{"formula": "I41/amd Sn(100) on P63/mmc AuSn(10-10)", "xc": "r²SCAN+rVV10", "interfacial work of separation [J m-2]": 1.03, "shortest nearest-neighbour distance across the interface [Å]": 2.91, "work function of Sn minus that of AuSn [eV]": -0.208}
{"formula": "CoCr/a-HfSiO4 gate stack", "xc": "DFT (r2SCAN)", "remark": "a learned potential made the glass; this method failed a lab check: effective work function on HfO₂", "effective work function of the metal on the dielectric [eV]": 4.28}
{"formula": "Fm-3m Rb2TeCl6(100) on P42/mnm SnO2(110)", "xc": "r²SCAN+rVV10", "interfacial work of separation [J m-2]": 0.498, "shortest nearest-neighbour distance across the interface [Å]": 2.45, "interface dipole Δ [eV]": -2.85}
{"formula": "R-3m NaErS2(10-14) on Pnma SrZnO2(001), lattice match 3", "xc": "r²SCAN+rVV10", "interfacial work of separation [J m-2]": 1.18, "shortest nearest-neighbour distance across the interface [Å]": 2.13, "interface dipole Δ [eV]": 0.175}
{"formula": "BiBrTe/CdPSe3 bilayer", "xc": "r²SCAN+rVV10 with HSE06 band edges", "barrier height for electrons going from CdPSe3 to BiBrTe [eV]": -0.642}
{"formula": "Nb4V2Si5", "sg": "Ibam", "xc": "DFT (r2SCAN)", "electron-phonon resistivity at 300 K [μΩ-cm]": 82}
{"formula": "R-3m RbTmS2(0001)/I-42d AgGaSe2(101) stack", "xc": "r²SCAN+rVV10 with HSE06 band edges", "remark": "4f levels left out", "barrier height for holes going from RbTmS2 to AgGaSe2 [eV]": 1.28, "barrier height for electrons going from AgGaSe2 to RbTmS2 [eV]": 3.07}
{"formula": "β-GaO(OH)", "xc": "hybrid DFT (HSE06)", "electron complexity factor (HSE06)": 1, "me* (HSE06, lightest direction) [m_0]": 0.30, "me* (HSE06, heaviest direction) [m_0]": 0.35, "assured HSE06 conduction-band complexity factor": 1, "assured conduction-band density of states effective mass at the HSE06 level [m_0]": 0.32, "min[E_CB2(k) − E_CB1(k)] for k near the CBM (HSE06, up to 5 eV) [eV]": 4.49}
{"formula": "I41/a SrAu2O4(110)/P41212 SiO2(101) stack", "xc": "r²SCAN+rVV10 with HSE06 band edges", "barrier height for holes going from SrAu2O4 to SiO2 [eV]": 3.46, "barrier height for electrons going from SiO2 to SrAu2O4 [eV]": -0.971}
{"formula": "zinc-blende CdSe", "sg": "#216", "xc": "r²SCAN+rVV10", "volumetric mass density [g cm⁻³]": 5.60, "energy relative to competing phases [meV per atom]": -376, "cohesive energy per atom [eV per atom]": 2.74, "expt.": "density 5.66 g/cm³ (zinc blende); CdSe (P63mc): cohesive energy 484 kJ/mol (heats of formation)"}
{"formula": "Ba1 Te2", "sg": "#140", "xc": "DFT (r2SCAN)", "modulus of rigidity (G) [GPa]": 17, "tensile modulus [GPa]": 43}
{"formula": "β-quartz GeO2", "xc": "DFT (r2SCAN)", "lattice mismatch strain on Si(111) (best symmetry-preserving match) [%]": 17.2, "in-plane strain for the best simple symmetry-conserving match to the silicon (111) substrate [%]": 24.2, "misfit strain for the best simple lattice match to Si(111) [%]": 17.2}
{"formula": "Mo9 Ni7 P6", "sg": "#2", "xc": "DFT (r2SCAN)", "mean atomic volume [Å³/atom]": 13}
{"formula": "P63/mmc Lu(10-10) on Pm-3m SrTiO3(100)", "xc": "r²SCAN+rVV10", "remark": "this method failed a lab check: work of separation", "interfacial work of separation [J m-2]": 3.04}
{"formula": "Be2 S3 Zn1", "sg": "#43", "xc": "DFT (r2SCAN)", "modulus of rigidity (G) [GPa]": 55, "tensile modulus [GPa]": 138}
{"formula": "Fm-3m NdSe(100) on I-4 ZnIn2Se4(100)", "xc": "r²SCAN+rVV10", "shortest nearest-neighbour distance across the interface [Å]": 2.93, "interface dipole Δ [eV]": -2.14}
{"formula": "Pnma YCuS2(100)/C2/c GdNbO4(110) stack", "xc": "r²SCAN+rVV10 with HSE06 band edges", "remark": "4f levels left out", "barrier height for holes going from YCuS2 to GdNbO4 [eV]": 2.79, "barrier height for electrons going from GdNbO4 to YCuS2 [eV]": 0.254}
{"formula": "Fm-3m CaF2(111)/P-3m1 TiS2(0001) stack", "xc": "r²SCAN+rVV10 with HSE06 band edges", "barrier height for holes going from CaF2 to TiS2 [eV]": -3.29, "barrier height for electrons going from TiS2 to CaF2 [eV]": 5.59}
{"formula": "Fm-3m SnF3(100)/Fm-3m KCl(100) stack", "xc": "r²SCAN+rVV10 with HSE06 band edges", "barrier height for holes going from SnF3 to KCl [eV]": 0.259, "barrier height for electrons going from KCl to SnF3 [eV]": -2.36}
{"formula": "R-3m SrSn2As2(0001) on Fm-3m InTe(111)", "xc": "r²SCAN+rVV10", "interfacial work of separation [J m-2]": 0.832, "shortest nearest-neighbour distance across the interface [Å]": 3.22, "work function of SrSn2As2 minus that of InTe [eV]": -0.153}
{"formula": "Pnma IrGe(001) on P-3m1 Nd2O3(01-11)", "xc": "r²SCAN+rVV10", "remark": "this method failed a lab check: work of separation", "interfacial work of separation [J m-2]": 1.18}
{"formula": "P63/mmc Co(10-10) on Fm-3m Ac(100)", "xc": "r²SCAN+rVV10", "interfacial work of separation [J m-2]": 2.99, "shortest nearest-neighbour distance across the interface [Å]": 2.94, "work function of Co minus that of Ac [eV]": 2.18}
{"formula": "Al0.1875Ga0.8125As/AlAs0.25P0.75 on AlAs0.25P0.75(001)", "xc": "HSE06 + spin-orbit coupling", "barrier height for electrons going from Al0.1875Ga0.8125As to AlAs0.25P0.75 [eV]": -0.514, "barrier height for holes going from Al0.1875Ga0.8125As to AlAs0.25P0.75 [eV]": 0.967, "computed band gap Eg of Al0.1875Ga0.8125As [eV]": 1.66, "computed band gap Eg of AlAs0.25P0.75 [eV]": 2.11}
{"formula": "F-43m TbNiSb(110)/I-42d CuInSe2(101) stack", "xc": "r²SCAN+rVV10 with HSE06 band edges", "remark": "4f levels left out", "barrier height for holes going from TbNiSb to CuInSe2 [eV]": 0.763, "barrier height for electrons going from CuInSe2 to TbNiSb [eV]": 0.469}
{"formula": "F-43m GaP(110)/P-4m2 InGaP2(112) [zincblende (110)] stack", "xc": "r²SCAN+rVV10 with HSE06 band edges", "barrier height for holes going from GaP to InGaP2 [eV]": -0.174, "barrier height for electrons going from InGaP2 to GaP [eV]": 0.258}
{"formula": "Ag(111) on top of YF3(001) (β-YF3 structure)", "xc": "r²SCAN+rVV10", "interfacial spacing d [Å]": 2.38}
{"formula": "β-ZnC2O4", "xc": "r²SCAN+rVV10", "K0 [GPa]": 63}
{"formula": "amorphous Al0.6Ca0.4O1.3 on GaN", "xc": "r²SCAN with hybrid band edges", "remark": "a learned potential made the glass; this method failed a lab check: barrier for electrons", "conduction band discontinuity (barrier for electrons) [eV]": 2.09}
{"formula": "Bi2Te3/InSe bilayer", "xc": "r²SCAN+rVV10", "binding energy Eb [meV/Å²]": 12.5, "vdW gap width [Å]": 3.57, "interface dipole Δ [eV]": -0.0260}
{"formula": "Pmc21 AlGaN2(100) [wurtzite (11-20)]/Cmcm MgTi2O5(110) stack", "xc": "r²SCAN+rVV10 with HSE06 band edges", "barrier height for holes going from AlGaN2 to MgTi2O5 [eV]": 1.92, "barrier height for electrons going from MgTi2O5 to AlGaN2 [eV]": 1.86}
{"formula": "PtSTe/HfSSe bilayer", "xc": "r²SCAN+rVV10 with HSE06 band edges", "remark": "this method failed a lab check: barrier for holes", "barrier height for holes going from HfSSe to PtSTe [eV]": -1.09}
{"formula": "I4/mcm CsN3(112) on P63/mmc MoTe2(0001)", "xc": "r²SCAN+rVV10", "interfacial work of separation [J m-2]": 0.264, "shortest nearest-neighbour distance across the interface [Å]": 3.57, "interface dipole Δ [eV]": -0.470}